Al2Mo3Si4 (C2, no. 5), (010) surface by r2SCAN meta-GGA -> E_surf 2.3 J m-2
HgIn4P4S (R3m) by r2SCAN meta-GGA -> volume per atom 26 Å3/atom
Ni5Fe7 (P4/mmm, no. 123) by r2SCAN meta-GGA -> spectral bandwidth of optical hyperbolicity 0.00 eV, chroma C* 4, lightness L* 83, CIELAB red–green component -2, CIE b* 4, minimum plasma frequency over polarization directions 6.01 eV
Pd4La3 (R-3, no. 148) by r2SCAN meta-GGA -> volumetric mass density 8.51 g/cm3, signed distance to the hull of all other phases (positive above) 8 meV per atom, cohesive energy (E_coh) 4.88 eV atom⁻¹, density of states at the Fermi level 0.60 per eV per atom
Ni4Cu3BiO12 (Im-3, no. 204) by Meep, on r2SCAN -> WGP extinction ratio at 248 nm 13.4 dB, optical transmission through the wire-grid polarizer (WGP) at 248 nm 45 %
Al2FeO4 spinel, (311) surface by r2SCAN meta-GGA (remark: may be polar) -> E_surf 1.6 J m-2
Fe9Ir3B4 (Pm) by r2SCAN meta-GGA -> E_form -0.2 eV atom⁻¹
La3Sc2Ga3O12 (Ia-3d) by an independent-particle absorption spectrum (r2SCAN, shifted to HSE06's gap) -> double refraction at 589 nm (if that is longer than the direct-gap wavelength) 0.000, refractive index at 589 nm (for photon energies below the direct gap) 1.97, calculated offset of the absorption edge above Eg 0.06 eV, Δn(589 nm) 0.000, RI at 589 nm 1.966